Computed values

According to PET-OMat-S+D3(BJ) (machine-learned potential), KCaHgSb (P-43m) (on the lattice of KBaHgSb) has an isotropic aggregate V_P of 2.445 km s⁻¹, a v_t (polycrystal) of 1.579 km s⁻¹ and a θ_D from elastic constants of 157.3 K.
According to DFT-HSE06, Nb6InGa (Pm-3) has a theoretical band gap of 0.00 eV.
According to rVV10, MnCoCd2 (P4/mmm) (remark: without LO-TO splitting) has an ω_max(Γ) of 215 cm-1.
According to SevenNet-0 (machine-learned potential), In8As7Sb (R3) has a lowest zone-center optical phonon frequency (negative if imaginary) of 36.60 cm-1.